First-principles data

* rock-salt MgSe (space group Fm-3m), Au substituting for Mg, 1 in 16: HSE06 hybrid DFT (remark: doubtful: it includes the strain energy of another functional's geometry) ΔE_sub 4.3 eV
* AlB2-type ZrB2, Mg dopant on a Zr site, 1 in 8: PET-OMat-S (machine-learned potential) ΔE_sub 2.9 eV
* Au7Al3 (space group P63mc, No. 186), In dopant on an Al site, 1 in 12: SevenNet-0 (machine-learned potential) ΔE_sub 0.4 eV
* double perovskite Sr2AlTaO6 (space group Fm-3m, No. 225), Fe dopant on a Ta site, 1 in 4: HSE06 hybrid DFT ΔE_sub 8.4 eV
* MgLaPd2Ga (space group I-4m2, No. 119), Ca dopant on a La site, 1 in 5: PET-OMat-S (machine-learned potential) ΔE_sub 0.3 eV
* Zr2C (space group C2/m, No. 12), S dopant on a C site, 1 in 12: GGA-PBEsol ΔE_sub -1.1 eV
* Co3Pd2CuSe8 (space group R3m, No. 160), Bi dopant on a Pd site (4-fold site), 1 in 4: optB86b-vdW (remark: doubtful: it includes the strain energy of another functional's geometry) ΔE_sub 1.4 eV
* NbIrCo2 (space group P4/mmm), Ni substituting for Co, 1 in 16: optPBE-vdW (remark: doubtful: it includes the strain energy of another functional's geometry) ΔE_sub -0.1 eV
* Cs2TaBrI5 (space group I4mm, No. 107), Te dopant on a Br site, 1 in 4: GGA-PBEsol ΔE_sub 1.2 eV
* AlB2-type TiB2, Ir dopant on a Ti site, 1 in 8: MS1 (remark: doubtful: it includes the strain energy of another functional's geometry) ΔE_sub 4.6 eV
* chalcopyrite AgInSe2 (space group I-42d), Si substituting for Ag, 1 in 10: GGA-PBEsol (remark: doubtful) ΔE_sub 2.0 eV
* ordered In0.5Ga0.125Al0.375P (space group Cm, No. 8), Sn dopant on an Al site (site 2 of 2), 1 in 6: GGA-PBEsol ΔE_sub 1.9 eV